Computed values

Within r²SCAN, the neutral lithium interstitial in monoclinic lutetium sesquioxide (#12) (Lu-rich case, periodic cell with 30 atoms) is found to have a formation energy of 2.28 eV.